Simulation summary

| Crystal | Space group | System | Method | Remark | Result |
|---|---|---|---|---|---|
| CaPt2Zn | C2/m | neutral Zn vacancy (site 1 of 2), 36-atom cell | PBEsol | doubtful: it relaxed to a cell whose proportions differ from the given one's by over 8% | density of states within about 0.4 eV of the Fermi level 0.400 states/eV per atom |
| Al$_6$BaPt | P4/mmm, No. 123 | - | HSE06 | - | density of states within about 0.4 eV of the Fermi level 0.245 states/eV per atom |
| A15 AuNb$_3$ | - | Sb on the Nb site (Sb$_{\mathrm{Nb}}$), 8.33% Sb substitution | r²SCAN | - | density of states within about 0.4 eV of the Fermi level 0.919 states/eV per atom |
| Mn$_2$Si$_2$Y | I4/mmm, No. 139 | Cr on the Mn site (Cr$_{\mathrm{Mn}}$), 1-in-10 replacement | PBEsol | - | density of states within about 0.4 eV of the Fermi level 0.671 states/eV per atom; spin polarisation near the Fermi level 2.29 %; net spin moment of the cell 16.25 μB; largest spin moment on one atom 1.796 μB |
| Ge$_3$Sn$_2$ | I4$_1$, No. 80 | neutral Sn on the Ge site (Sn$_{\mathrm{Ge}}$) (next to 3 Ge and 1 Sn), 30-atom simulation cell | LDA | - | density of states within about 0.4 eV of the Fermi level 0.059 states/eV per atom |
| CrGeO$_4$ | I4$_1$md, No. 109 | - | LDA | - | density of states within about 0.4 eV of the Fermi level 0.210 states/eV per atom; spin polarisation near the Fermi level 99.66 %; largest spin moment on one atom 2.165 μB |
| RuCo2Ni | P4/mmm | neutral Ru vacancy, 32-atom cell | r2SCAN+rVV10 | - | density of states within about 0.4 eV of the Fermi level 0.870 states/eV per atom; spin polarisation near the Fermi level -36.79 %; net spin moment of the cell 47.2 μB; largest spin moment on one atom 2.081 μB |
| Ca5Al4 | C2/m | - | SG4 | - | density of states within about 0.4 eV of the Fermi level 0.745 states/eV per atom |
| CuPt$_8$Y$_3$ | P1, No. 1 | neutral Pt vacancy (V$_{\mathrm{Pt}}$) (site 4 of 4), 36-atom simulation cell | r²SCAN | - | density of states within about 0.4 eV of the Fermi level 0.561 states/eV per atom |
| O$_4$Ti$_3$ | I4/mmm, No. 139 | F on the O site (F$_{\mathrm{O}}$) (4-fold site), 1-in-20 replacement | HSE06 | doubtful: the cells may differ in a second way, such as a distortion that only some of them made, so their differences needn't come from the stated change | density of states within about 0.4 eV of the Fermi level 0.205 states/eV per atom |
| O$_6$Sc$_3$V | R3, No. 146 | - | r²SCAN | - | density of states within about 0.4 eV of the Fermi level 0.392 states/eV per atom; spin polarisation near the Fermi level 100 %; largest spin moment on one atom 1.811 μB; energy of mixing from V2O3 and Sc2O3 in the R-3c structure 46.39 meV/atom |
| Nb$_2$O$_7$Sr$_3$ | I4/mmm, No. 139 | - | PBEsol | - | density of states within about 0.4 eV of the Fermi level 0.227 states/eV per atom |
| Cr2Ru | Fd-3m | - | TASK | - | density of states within about 0.4 eV of the Fermi level 0.752 states/eV per atom |
| Sc4PdAg3 | P4/mmm | neutral Ag-on-Sc antisite (8-fold site), 32-atom cell | HSE06 | - | density of states within about 0.4 eV of the Fermi level 0.595 states/eV per atom |
| kusachiite (Bi$_2$CuO$_4$) | - | Se on the O site (Se$_{\mathrm{O}}$), 1-in-16 replacement | PBEsol | not the ground state; doubtful: the moment doesn't fit the electron count, so bands are partly filled on this k-mesh | density of states within about 0.4 eV of the Fermi level 0.192 states/eV per atom; spin polarisation near the Fermi level 26.97 %; net spin moment of the cell 3.616 μB; largest spin moment on one atom 0.523 μB |
| NbPt$_5$V$_4$ | P4/mmm, No. 123 | Fe on the Pt site (Fe$_{\mathrm{Pt}}$) (site 3 of 3), 10% Fe substitution | r2SCAN+SOC | - | density of states within about 0.4 eV of the Fermi level 0.799 states/eV per atom |